Computed values

Q: What does r2SCAN with semicore states give for an O atom (bonded to 1 In and 3 Ga at 1.85 to 2.49 Å) in amorphous InGaZnO₄ quenched at 3 K/ps (defect-free, quenched sample 4) (remark: such values missed their lab check; a learned potential made the glass)?
A: The ¹⁷O quadrupole coupling C_Q (eQV_zz/h) is 3.57 MHz.